Simulation summary

formula & symmetry & case & functional & remark & result \\
\hline
orthorhombic intermetallic Mn2NiZnAl4 & #47 & biaxial ε_∥ = -4.5%, (001) plane & GGA-PBE & - & longest distance from Mn to its first shell of neighbours 2.682 Å; strain normal to the (001) plane 7.629 % \\
orthorhombic intermetallic TaMnFe & #38 & under uniaxial strain of -2% in the [100] direction & GGA-PBEsol & - & longest distance from Mn to its first shell of neighbours 2.452 Å; mean transverse strain 0.596 % \\
orthorhombic intermetallic PrMnCo & #46 & biaxial ε_∥ = +2.4%, (001) plane & GGA-PBE & - & longest distance from Mn to its first shell of neighbours 2.615 Å; strain normal to the (001) plane -3.990 % \\
monoclinic intermetallic MnFe3Ni4 & #10 & biaxial ε_∥ = +0.75%, (001) plane & GGA-PBEsol & - & longest distance from Mn to its first shell of neighbours 2.503 Å; strain normal to the (001) plane -0.315 % \\
orthorhombic manganese cobalt oxide (Mn2CoO3) & #71 & biaxial ε_∥ = -0.8%, (001) plane & GGA-PBEsol & - & longest distance from Mn to its first shell of neighbours 2.128 Å; strain normal to the (001) plane 0.995 % \\
orthorhombic intermetallic MnFe2Ni3 & #47 & biaxial ε_∥ = +1.5%, (100) plane & GGA-PBEsol & - & longest distance from Mn to its first shell of neighbours 2.516 Å; strain normal to the (100) plane -0.482 % \\
orthorhombic intermetallic FeMnPdNi & #47 & under uniaxial strain of -1% in the [010] direction & GGA-PBE & - & longest distance from Mn to its first shell of neighbours 2.677 Å; mean transverse strain 0.358 % \\
orthorhombic manganese copper antimonide (MnCu7Sb4) & #38 & under uniaxial strain of -2% in the [001] direction & GGA-PBE & - & longest distance from Mn to its first shell of neighbours 2.883 Å; mean transverse strain 0.818 % \\
orthorhombic intermetallic WMn & #65 & - & GGA-PBE & - & longest distance from Mn to its first shell of neighbours 3.138 Å \\
orthorhombic lanthanum manganese silicide (LaMnSi2) & #63 & biaxial ε_∥ = +2.4%, (100) plane & GGA-PBE & - & longest distance from Mn to its first shell of neighbours 2.406 Å; strain normal to the (100) plane -1.954 % \\
CaMnSnO4 & Imma & +1% uniaxial strain along [100] & GGA-PBE & - & longest distance from Mn to its first shell of neighbours 2.311 Å; mean transverse strain -0.334 % \\
monoclinic intermetallic Mn2IrCo & #12 & biaxial ε_∥ = +2%, (001) plane & GGA-PBEsol & not the ground state & longest distance from Mn to its first shell of neighbours 2.612 Å; strain normal to the (001) plane -1.401 % \\